{"formula": "O-vacancy defect in a-In-Ga-Zn-O of metal composition In:Ga:Zn = 1:3:2 (atomic)", "xc": "DD-PBE0", "remark": "a learned potential made the glass; not checked against measurements", "inter-site standard deviation of the lowest single-step vacancy migration energy, charge +2 [eV]": 0.35}
{"formula": "bare Mo(110) vs. amorphous Si3N4 (4.3 nm⁻² NH2, 4.3 nm⁻² NH)", "case": "initial uptake of bis(tert-butylimido)bis(dimethylamido)molybdenum after the inhibitor 3-hexyne (100 Pa; a layer with a one-molecule gap in each cell wherever it stays), p_precursor = 10 Pa", "xc": "transition-state theory on optB88-vdW//r2SCAN+rVV10 (no better than guessing on published processes)", "remark": "r2SCAN+rVV10 missed its lab check on sticking probabilities; first steps on ideal surfaces, not a film's selectivity; one patch of a glass that a learned potential made; the slab has a lower form; this approach missed its lab check on selectivity; uptake on Mo(110) is rough", "log10 of the relative uptake rate on Mo(110) versus Si3N4 at 150 °C": -32.2, "log10 of the relative uptake rate on Mo(110) versus Si3N4 at 250 °C": -26.5, "log10 of the relative uptake rate on Mo(110) versus Si3N4 at 350 °C": -22.6}
{"formula": "a-HfO2 with a surface OH coverage of 6.7 per nm²", "case": "MoO2Cl2 adsorbed, simulation cell cross-section 1.19 nm²", "xc": "ωB97M-V//r2SCAN+rVV10", "remark": "not checked against measurements; one patch of a glass that a learned potential made", "energy of molecular adsorption, with negative values meaning bound [eV]": -1.86}
{"formula": "In2O3 with an amorphous structure", "case": "O atom (bonded to 3 In; 3.70 Å from the defect) at interstitial H (charge -1; as H on metal; nearest metals In at 1.8 Å, In at 2.0 Å, In at 3.1 Å, In at 3.4 Å and In at 3.4 Å)", "xc": "HSE06 on r2SCAN geometries", "remark": "such values missed their lab check; a learned potential made the glass; usually not the lowest form at this charge; includes a lasting rearrangement of the glass", "¹⁷O quadrupolar coupling constant C_Q [MHz]": 4.27}
{"formula": "gaseous PbO2", "case": "name: lead dioxide", "xc": "binary-encounter-Bethe (BEB) theory on Hartree-Fock orbitals with an ωB97M-V threshold", "remark": "not checked against measurements; too low, as an outer core shell is left out", "σ_max (total electron-impact ionization) [Å²]": 6.37, "electron ionization (EI) cross-section peak energy [eV]": 82}
{"formula": "single Sb adatom on a free-standing h-BN monolayer containing a divacancy", "case": "at the saddle point for penetration through the sheet", "xc": "r2SCAN+rVV10", "out-of-plane distance from the center plane of the sheet [angstrom]": 0.00, "Sb Bader charge [e]": 1.12, "site-projected moment of Sb (Hirshfeld scheme) [μ_B]": 0.47, "spin moment of the whole cell (N↑ − N↓) [μ_B]": 1, "nearest-neighbor Sb–N distance [angstrom]": 2.04, "nearest-neighbor Sb–B distance [angstrom]": 2.12}
{"formula": "free-standing (001) slab of polar orthorhombic (Pca21) Hf0.5Zr0.5O2 with 6 cation layers", "case": "polar axis c, Hf and Zr in alternate planes, 1×2 cell, with 2 × (OH⁻ added on the positive face and H⁺ added on the negative face), doped with 1 Si for Hf per 53 Å² cell, dopants in the outermost cation layer at the polarization's negative face", "xc": "r2SCAN on r2SCAN+rVV10 geometries", "remark": "not checked against measurements; includes a lasting rearrangement of the host", "Si incorporation energy with uptake of α-cristobalite SiO2 and release of monoclinic HfO2 [eV per Si]": -0.678}
{"formula": "trimethyl(pyrrolidino)silane adsorbed on diamond(100)-(2×1), with one H on each dimer atom", "case": "undissociated, 0.99 molecules/nm²", "xc": "ωB97M-V//r2SCAN+rVV10", "remark": "not checked against measurements", "adsorption energy, defined as E(adsorbate/surface) − E(surface) − E(free adsorbate) [eV]": -0.78}
{"formula": "zinc-blende SiGe", "case": "migration of the He interstitial, an ordered alloy, path: the lowest for long-range travel, charge 0", "xc": "PBEsol", "remark": "a rival form or path lies close; not checked against measurements", "lowest principal value of the migration dipole tensor, P_saddle − ⟨P_ground⟩ with the ground state averaged over its orientations (positive when it dilates the lattice) [eV]": -2.4, "ΔP2 (ΔP1 ≤ ΔP2 ≤ ΔP3), principal values of the saddle-point elastic dipole minus the orientation-averaged ground-state dipole, positive = expansive [eV]": 3.0, "max. principal value of the migration dipole tensor, transition state minus orientational average of the ground state (> 0 for expansion) [eV]": 3.0}
{"formula": "clean Si(001)-2×1, with one C atom just under the site", "case": "reaction GeH4(g) → GeH3* + H* (dissociative adsorption) at the two atoms of one dimer (bare Si and bare Si), 2.36 nm² cell", "xc": "RPBE//r2SCAN+rVV10", "remark": "r2SCAN+rVV10 missed its lab check on barriers; a barrierless path may exist", "surface reaction barrier from the adsorbed reactant, E_act [eV]": 0.18, "transition-state energy relative to the separated reactants [eV]": 0.29, "reverse activation energy [eV]": 2.25, "overall barrier height, largest energy difference between any state and a later, higher one [eV]": 0.29}
{"formula": "a-Al2O3 with a surface OH coverage of 7.2 per nm²", "case": "reaction O-H* + MoO2Cl2 → O-MoO2Cl* + HCl at a full inhibitor layer of acetylacetone (enol) (bound by Hacac + OH* → C5H7O2* + H2O; 3.6 per nm²), less one molecule per cell,, simulation cell cross-section 1.11 nm²", "xc": "r2SCAN+rVV10", "remark": "not checked against measurements; one patch of a glass that a learned potential made; the slab has a lower form; the top may be a constrained point on the way into the layer", "transition-state energy relative to the separated reactants [eV]": -0.19}
{"formula": "Si(111), with one H on each top Si atom", "case": "band of the Si-H stretch of SiH bonded to three Si (3 modes per cell) at the reacting site after the step Si-H* + MoO2Cl2 → Si-MoO2Cl* + HCl, 1.2 nm² cell", "xc": "rev-vdW-DF2", "remark": "not checked against measurements; the product may have lower forms", "infrared intensity I⊥ (per cell, field perpendicular to the surface plane) [km/mol]": 12}
{"formula": "reconstructed, initially clean β-Si3N4(0001) slab with 3 F substituted for each of 4.0 N atoms per nm²", "case": "reaction N(surface) + 3/2 F2(g) → 3 F(surface) + 1/2 N2(g), 1.50 nm^2 surface supercell", "xc": "r2SCAN+rVV10", "remark": "not checked against measurements; a rebuilt layer, which a real surface needn't reach; its edge-sharing tetrahedra may be unusually reactive", "ΔEr averaged over coverage from 0 to this value [eV]": -14.23}
{"formula": "tin-alloyed rutile TiO2 containing 1 Sn in place of Ti per 8 formula units", "case": "-2% biaxially strained (110) layer, C2/m symmetry, axes in the ideal rutile setting, a ≤ b", "xc": "LDA", "remark": "the same calculation in r2SCAN+rVV10 missed its lab check; r2SCAN+rVV10 missed a lab check of how strain shifts anatase's soft mode; undoped rutile TiO2 comes out much too soft", "soft-mode frequency (E ∥ a) [cm-1]": 69, "soft-mode frequency along the b axis [cm-1]": 69, "frequency of the soft mode polarized along c [cm-1]": 219, "proportion of the ionic dielectric response along a arising from the soft phonon": 0.13, "soft-mode share of the b-axis lattice permittivity": 0.13, "fractional soft-mode contribution to ε_ion along c": 0.14}
{"formula": "CH3NCNCH3 adsorbed on Si-terminated CoSi2(111)", "xc": "r2SCAN+rVV10//rev-vdW-DF2", "remark": "the same calculation in rev-vdW-DF2 missed its lab check", "energy of adsorption (negative = exothermic) [eV]": -2.82, "formation energy w.r.t. CH4(g) + NH3(g) + H2(g) [eV]": 3.18}
{"formula": "hexagonal Ru (ruthenium metal)", "sg": "P63/mmc, hexagonal", "case": "freestanding NW (wire axis ∥ [10-10], D = 1.15 nm), 36 atoms per unit cell", "xc": "r2SCAN", "remark": "not checked against measurements; magnetic here, unlike the bulk, perhaps spuriously", "per-atom excess energy E_exc vs. bulk (0 K) [eV atom⁻¹]": 1.007, "effective surface energy γ_eff at 0 K (excess energy per nominal area) [J/m²]": 3.43}